Computed values

| formula | space group | system | method | remark | result |
|---|---|---|---|---|---|
| amorphous In-Ga-Zn-O (In:Ga:Zn = 4:2:3) | - | O atom (bonded to 2 In, 1 Ga and 1 Zn; 3.08 Å from the defect) at an O vacancy (charge 0; the missing O was bonded to 1 In, 1 Ga and 2 Zn; nearest metals Ga at 1.5 Å, Zn at 1.7 Å, Zn at 2.1 Å, In at 2.4 Å and Zn at 3.4 Å) | HSE06 on r2SCAN geometries | such values missed their lab check; a learned potential made the glass; the sign means little, as η is near 1 | quadrupole coupling C_Q of ¹⁷O 2.36 MHz |
| interstitial Zn near the interface of a-SiO2 on a-InGaZnO4 (interface model 2) | - | 0.7 Å deep in the amorphous SiO2 measured from interface #1, number of O bonds 4 for charge +2 e and 4 for charge 0 e | HISS | one site in one model; a metastable level in HSE06; includes a wider rearrangement of the stack; the same calculation in HSE06 missed its lab check | transition level above valence band of amorphous InGaZnO4 (+1/0) 2.60 eV |
| rocksalt magnesia | - | nearest-neighbor B_Mg–Ti_Mg pair, lowest formation energy configuration for each q | DD-r2SCAN | not checked against measurements | relaxation volume (charge +2, Fermi level at the valence band top) 5.4 Å³; relaxation volume (charge +2, Fermi level at the conduction band bottom) 26.1 Å³ |
| wurtzite AlN co-doped with Ca (8.33% of cation sites) and Zr (8.33% of cation sites) | - | film orientation (0001), biaxial strain -3%, one Al40Ca4Zr4N48 SQS, switching path: uniform, via layered hexagonal | LDA | not checked against measurements | switching barrier 558.7 meV per formula unit; energy of the reversed state relative to the start, with the dopants left in place 18.1 meV per formula unit; spontaneous polarization (half the charge switched along c) 139.9 μC/cm² |
| exchange reaction RhCl(PF3)2(g) + Al(C2H5)3(g) → Rh(C2H5)(PF3)2(g) + Al(C2H5)2Cl(g) | - | - | ωB97X-D3(BJ) | - | reaction entropy at 298 K and 1 bar -11.7 J/(mol K); zero-point contribution to the reaction enthalpy 0.4 kJ/mol |
| gaseous Ru(CO)3(PH3) | - | name: tricarbonyl(phosphine)ruthenium | G0W0@ωB97X-D3(BJ)//ωB97X-D3(BJ) | not checked against measurements | binding energy of occupied level 7 (counted from the highest, with levels of like energy grouped) 14.7 eV; binding energy of occupied level 8 (counted from the highest, with levels of like energy grouped) 14.8 eV; binding energy of occupied level 9 (counted from the highest, with levels of like energy grouped) 15.2 eV; binding energy of occupied level 10 (counted from the highest, with levels of like energy grouped) 15.6 eV; binding energy of occupied level 11 (counted from the highest, with levels of like energy grouped) 15.9 eV; binding energy of occupied level 12 (counted from the highest, with levels of like energy grouped) 18.4 eV |
| interstitial Sn in a-SiCN:H with 21 at.% H | - | mean over the most stable site of each cell | PBEsol on r2SCAN geometries | not checked against measurements; the glass is a bond-switching model; the guest binds to a flaw of the glass in some cells; this method may prefer other sites | transition level above valence band (+2/0) 1.00 eV |
| reaction 5 TiCpCl3(g) + 31/2 Si2H6(g) → Ti5Si3(s) + 5 cyclo[CH(SiH3)CHCHCHCH](g) + 15/2 SiCl2(g) + 8 H2(g) + 31/2 SiH4(g) | - | - | CCSD(T) with measured sublimation enthalpies and rev-vdW-DF2's formation energy of the solid | - | reaction enthalpy at 298 K 13.14 eV |
| CH3CH2O adsorbed on Mo(110) precovered with 2.3 acac per nm² | - | 1.75 nm² cell, acac: acetylacetonate | r2SCAN+rVV10//rev-vdW-DF2 | the same calculation in rev-vdW-DF2 missed its lab check on clean surfaces; the layer has a lower arrangement that the search missed; the clean surface's cell may differ in width | change in adsorption energy from the clean surface (positive if weaker) 0.12 eV |
| oxidation of GeH(SiH3)2-SiH3 (cluster model of SiGe) at the Ge-Si bond by CH₃CO₃H in the presence of HF in water | - | 3 extra waters included explicitly, relative to the preassociated etchant at 1 M, single-step oxidation path | PBE0-D3(BJ)/SMD//B3LYP-D4 | this method missed its lab check | Gibbs energy of the reactant complex relative to the separated reactants (25 °C) 24.5 kJ/mol; Gibbs energy of the transition state relative to the separated reactants (Ge-O forms, Si-O forms, Ge-Si breaks, O-O breaks and 4 H transfers, 25 °C) 103.7 kJ/mol; Gibbs energy of the product complex relative to the separated reactants (25 °C) -378.0 kJ/mol |
| reaction Ru(chd)(CO)* → Ru(CO)* + chd* on Al/Ru-terminated RuAl(110) | - | chd: 1,3-cyclohexadiene | harmonic transition-state theory on RPBE//rev-vdW-DF2 | the saddle has no imaginary mode on a rigid slab; close to its periodic image, so may depend on the cell's size; DFT didn't follow the whole path | log10 of the forward rate constant in s⁻¹ (200 °C) -2.9; log10 of the forward rate constant in s⁻¹ (300 °C) -0.3; log10 of the forward rate constant in s⁻¹ (400 °C) 1.5; log10 of the backward rate constant in s⁻¹ (300 °C, per site at unit coverages) 6.8 |
| amorphous In-Ga-Zn-O (In:Ga:Zn = 5:1:3) | - | O atom (bonded to 2 In and 2 Zn; 3.25 Å from the defect) at an O vacancy holding one H (charge +1; as H on metal; the missing O was bonded to 1 In, 1 Ga and 1 Zn; nearest metals Ga at 1.7 Å, Zn at 1.8 Å, In at 2.3 Å, Zn at 3.4 Å and In at 3.5 Å) | r2SCAN | such values missed their lab check; a learned potential made the glass | quadrupole coupling C_Q of ¹⁷O -1.51 MHz; field-gradient asymmetry η 0.35 |
| O interstitial near the amorphous Al2O3/amorphous In3GaZn2O8 interface | - | 3.6 Å into the amorphous Al2O3 from interface 1, bonded to 1 Al + 1 In + 1 O at charge +1, bonded to 3 Al at charge -2 | HSE06 | one site in one model; a metastable level; not converged with the cell's size; this method missed its lab check; includes rebonding | mass-weighted displacement ΔQ between the charge states (0/-1) 8.2 amu^½ Å |
| a-HfO2 with 6.7 F/nm² | - | ligand transfer F* + BBr3 → Br* + BFBr2, which hands Br to a top Hf atom (originally bonded to 5 F and 1 O), 1.19 nm^2 surface supercell | r2SCAN+rVV10 | one patch of a glass that a learned potential made; the surface is metastable, as it has a lower form | length of the new Br-Hf bond in the product 2.51 Å |
| gas-phase dissociative ionization e⁻ + MnCp(CO)2(OH2) → MnCp(CO)(OH2) + CO⁺ + 2 e⁻ | - | - | ωB97M-V//ωB97X-D3(BJ) | not checked against measurements; the double hybrid and the other functionals disagree; a ground state's spin is unsure | thermochemical threshold energy at 0 K 15.39 eV |
| a-GaZnO (Ga:Zn = 1:5) | - | O atom (bonded to 4 Zn; to 5 Zn without the defect; 3.74 Å from the defect) at interstitial H (charge -1; as a hydroxyl; nearest metals Zn at 2.3 Å, Zn at 2.4 Å, Zn at 2.6 Å, Ga at 2.6 Å and Zn at 2.6 Å) | r2SCAN | not checked against measurements; a learned potential made the glass; metals trap two of the electrons, and in HSE06 such forms are almost never as stable as charge +1; includes a lasting rearrangement of the glass; without the cell's charged background, about 0.2 eV higher per unit of positive charge; with the core hole its sign may differ | initial-state O 1s binding-energy shift (relative to its element's mean in the defect-free film) -0.07 eV; initial-state O 1s binding-energy shift (relative to the same atom without the defect) -0.65 eV |
| amorphous In-Ga-Zn-O (In:Ga:Zn = 1:4:1) | - | O atom (bonded to 1 In, 1 Ga and 1 Zn; 3.39 Å from the defect) at interstitial H (charge -1; as a hydroxyl; nearest metals Ga at 2.4 Å, In at 2.4 Å, Ga at 2.5 Å, Zn at 2.6 Å and Ga at 2.7 Å) | HSE06 on r2SCAN geometries | such values missed their lab check; a learned potential made the glass; metals trap two of the electrons, and in HSE06 such forms are almost never as stable as charge +1 | quadrupole coupling C_Q of ¹⁷O 4.94 MHz |
| hafnium orthosilicate (HfSiO4) | I4_1/amd, no. 141 | nearest-neighbor B_Si–Y_Hf pair, charge -1, spin 1/2, about Cs symmetry, nucleus: O with 1 B at 1.48 Å, 1 Hf at 2.20 Å and 1 Y at 2.44 Å, with the most spin | DD-PBE0 on HSE06 geometries | - | isotropic ¹⁷O hyperfine coupling a -38.7 MHz; axial ¹⁷O hyperfine coupling b (A∥ = a + 2b) -78.4 MHz; net spin on the atom (in its Voronoi cell) 0.480 electrons |
| germanium vacancy (V_Ge) near the interface of SiO2 with (110)-oriented Si0.75Ge0.25 biaxially strained to match silicon | - | 6.5 Å from interface 2 on the Si0.75Ge0.25 side, at a site with 1 Ge and 3 Si nearest neighbours | HSE06 | one site in one model; includes a wider rearrangement of the stack; this method missed its lab check; includes rebonding | vertical level above valence band of Si0.75Ge0.25 (charge -1 to -2) 1.02 eV; relaxation energy after the vertical transition (charge -1 to -2) 0.23 eV; vertical level above valence band of Si0.75Ge0.25 (charge -2 to -1) 0.43 eV; relaxation energy after the vertical transition (charge -2 to -1) 0.35 eV; mass-weighted displacement ΔQ between the charge states (-1/-2) 6.3 amu^½ Å |
| pristine AlN(10-10) | - | ordered monolayer of the carboxylic acid C12H24O2 (R-COOH → RCOO* + H*, R = undecyl, H* on a surface anion) | rev-vdW-DF2 | this kind of calculation missed its lab check | packing density with the lowest energy per molecule (out of 2.59, 3.24 and 4.32) 3.24 molecules/nm² |
| amorphous In-Ga-Zn-O (In:Ga:Zn = 1:1:2) | - | O atom (neighbours Zn at 1.96 Å (which has 4 O), In at 2.03 Å (4 O), In at 2.07 Å (5 O)), sample 8, generated by quenching, no defect introduced, smeared by 1 eV, energy axis anchored to the peak position measured for ZnO | r2SCAN with a full core hole | not checked against measurements; a learned potential made the glass | peak cross-section of the O K-edge absorption (1st of 3 peaks) 0.79 Mb; peak cross-section of the O K-edge absorption (2nd of 3 peaks) 0.86 Mb; peak cross-section of the O K-edge absorption (3rd of 3 peaks) 0.37 Mb |
| antipolar orthorhombic (Pbca) ZrO2 with S on 3.12% of the anion sites | - | relaxed lattice, Zr32O62S2 simulation cell | r2SCAN+rVV10 | not checked against measurements | shortest edge of the pseudocubic cell 5.061 Å; middle edge of the pseudocubic cell 5.108 Å; longest edge of the pseudocubic cell 5.301 Å |
| amorphous Ga-Zn oxide (Ga:Zn = 5:1) | - | Ga atom (bonded to 4 O at 1.80 to 1.89 Å) (the 2nd highest in coupling of 3 such), defect-free, quenched sample 7 | HSE06 on r2SCAN geometries | such values missed their lab check; a learned potential made the glass | quadrupole coupling C_Q of ⁷¹Ga 22.1 MHz |
| IGZO (InGaZnO4) | P2/m, no. 10 | nearest-neighbor O_i–O_i pair, cation-ordered structure, total magnetic moment 1 μB for q = +1 and 0 μB for q = 0 | r2SCAN | one charge is never the lowest (negative U); the pair isn't bound at some charges; one charge would lose its carrier to a band; this method missed its lab check | transition level above valence band (+1/0) -0.04 eV; transition level below conduction band (+1/0) 1.83 eV |